According to PBEsol, VW4C3 (space group I4/mcm) has a ΔH_f of 0.36 eV/atom.
According to SevenNet-l3i5 (machine-learned potential), ordered CoGe0.5Si0.5 (space group Pmma) has a ΔH_f of -0.25 eV/atom.